{"compound": "L10 PtZn", "space_group": "P4/mmm", "method": "r2SCAN meta-GGA", "density [g/cm³]": 15.29, "energy above competing phases [meV/atom]": -79, "cohesive energy [eV/atom]": 4.21, "states at Fermi level [per eV per atom]": 0.21}